First-principles data

We ran GGA-PBEsol on N substituting for O (site 2 of 8) in Ta2NbSbO10 in Cm (5% N) and found that its net spin magnetic moment per cell is 1 μ_B and its largest on-site spin moment is 0.504 μ_B.

We ran r²SCAN on a neutral Liᵢ center in thallium iron fluoride (TlFeF₆) in R3̄, No. 148 (calculated in a cell of 32 atoms) and found that its net spin magnetic moment per cell is 19 μ_B and its largest on-site spin moment is 4.185 μ_B.

When a Pt_B center in chalcopyrite BCuS₂ (1/8 substitution) is calculated with optB86b-vdW, the net spin magnetic moment per cell is 0.918 μ_B and the largest on-site spin moment is 0.263 μ_B.

We ran GGA-PBEsol on a neutral U vacancy (site 1 of 2) in SrCaU2O8 in P2/m (24-atom cell) and found that its net spin magnetic moment per cell is 2.001 μ_B and its largest on-site spin moment is 0.705 μ_B.

When a Dy_Y center in YVO₄ (yttrium vanadate) in I4₁/amd, No. 141 (1/6 substitution) is calculated with GGA-PBEsol, the net spin magnetic moment per cell is 5 μ_B and the largest on-site spin moment is 4.865 μ_B.

When a neutral V_Y center (site 1 of 2) in ordered YSc₁.₅In₀.₅N₃ in Pm, No. 6 (calculated in a cell of 24 atoms) is calculated with MVS (remark: doubtful: the moment doesn't fit the electron count, so bands are partly filled on this k-mesh), the net spin magnetic moment per cell is 2.706 μ_B and the largest on-site spin moment is 0.357 μ_B.

When a neutral V_Al center in AlNaP₂S₆ in Fdd2, No. 43 (calculated in a cell of 40 atoms) is calculated with r2SCAN+D3(BJ)-ATM, the net spin magnetic moment per cell is 1 μ_B and the largest on-site spin moment is 0.169 μ_B.

We ran r²SCAN on a neutral Fᵢ center in rubidium sodium platinum fluoride (RbNaPtF₆) in P312, No. 149 (calculated in a cell of 27 atoms) and found that its net spin magnetic moment per cell is 1 μ_B and its largest on-site spin moment is 0.283 μ_B.

We ran MS1 on a neutral V_Ni center in inverse spinel nickel manganite in Imma, No. 74 (calculated in a cell of 28 atoms) and found that its net spin magnetic moment per cell is 0.000 μ_B and its largest on-site spin moment is 4.204 μ_B.

When a C_N center (next to 3 Al and 1 Ga) in indium gallium aluminum nitride (In₂Ga₃Al₂N₇) in Cm, No. 8 (1/21 substitution) is calculated with GGA-PBEsol, the net spin magnetic moment per cell is 0.999 μ_B and the largest on-site spin moment is 0.343 μ_B.

We ran GGA-PBEsol on a N_O center (next to 2 Mn and 1 W) in manganese hafnium tungsten oxide (Mn₂HfWO₈) in Cmmm, No. 65 (1/16 substitution) (remark: not the ground state; doubtful: the moment doesn't fit the electron count, so bands are partly filled on this k-mesh) and found that its net spin magnetic moment per cell is 14.72 μ_B and its largest on-site spin moment is 3.177 μ_B.

When a neutral Ag interstitial in AgCr4AlS8 in F-43m (28-atom cell) is calculated with SCAN+rVV10 (remark: not the ground state; doubtful: the moment doesn't fit the electron count, so bands are partly filled on this k-mesh), the net spin magnetic moment per cell is 24.79 μ_B and the largest on-site spin moment is 3.193 μ_B.

When a Ti_Al center (site 1 of 2) in indium aluminum arsenide (InAl₂As₃) in Cc, No. 9 (1/12 substitution) is calculated with GGA-PBEsol, the net spin magnetic moment per cell is 1 μ_B and the largest on-site spin moment is 0.728 μ_B.

We ran r2SCAN0 on a neutral In vacancy (site 1 of 2) in CsTlIn2I4 in P2/m (32-atom cell) (remark: doubtful) and found that its net spin magnetic moment per cell is 1 μ_B.

We ran r²SCAN on a neutral S-on-Mg antisite in Mg2CrCo3S8 in R-3m (28-atom cell) (remark: not the ground state; doubtful: the moment doesn't fit the electron count, so bands are partly filled on this k-mesh) and found that its net spin magnetic moment per cell is 6.222 μ_B and its largest on-site spin moment is 2.798 μ_B.

We ran r²SCAN on a Cl_Mg center in MgC₂ (magnesium dicarbide) in P4₂/mnm, No. 136 (1/16 substitution) and found that its net spin magnetic moment per cell is 1 μ_B and its largest on-site spin moment is 0.302 μ_B.

When In substituting for Zn in CdZnTe2 in R3m (1 in 7) is calculated with r2SCAN+D4 (remark: doubtful), the net spin magnetic moment per cell is 0.500 μ_B and the largest on-site spin moment is 0.118 μ_B.

When As substituting for S in MgCd2HgS4 in I-42m (1 in 16) is calculated with r²SCAN (remark: doubtful), the net spin magnetic moment per cell is 0.333 μ_B and the largest on-site spin moment is 0.107 μ_B.

We ran r²SCAN on a neutral V_Na center in beta2-F₆Na₂Th (calculated in a cell of 27 atoms) and found that its net spin magnetic moment per cell is 1 μ_B and its largest on-site spin moment is 0.108 μ_B.

We ran r²SCAN on a Ni_V center (site 3 of 4) in strontium vanadium oxide (SrV₄O₁₀) in P1̄, No. 2 (1/8 substitution) and found that its net spin magnetic moment per cell is 5 μ_B and its largest on-site spin moment is 1.689 μ_B.

We ran AM05 on a Nb_Ge center in thortveitite-type scandium digermanate in C2/m, No. 12 (1/6 substitution) and found that its net spin magnetic moment per cell is 0.999 μ_B and its largest on-site spin moment is 0.528 μ_B.

When a P_S center (4-fold site) in Bi₂OS₂ in Cmme, No. 67 (1/12 substitution) is calculated with r2SCAN+D3(BJ) (remark: doubtful), the net spin magnetic moment per cell is 0.204 μ_B and the largest on-site spin moment is 0.057 μ_B.

We ran GGA-PBEsol on a neutral Cs vacancy (7-fold site) in Cs2LiPO4 in Cmc21 (32-atom cell) and found that its net spin magnetic moment per cell is 1 μ_B and its largest on-site spin moment is 0.076 μ_B.

We ran GGA-PBEsol on a neutral Al_P center (site 1 of 4) in Al₄CdP₄Se in R3m, No. 160 (calculated in a cell of 40 atoms) (remark: doubtful) and found that its net spin magnetic moment per cell is 0.222 μ_B and its largest on-site spin moment is 0.038 μ_B.